Ba2Y2O5 in C2/m (-4.5% uniaxial deformation along [100], cell otherwise fixed) was studied in r2SCAN (remark: without LO-TO splitting), where its maximum zone-center phonon frequency (no LO-TO splitting) equals 540 cm^-1.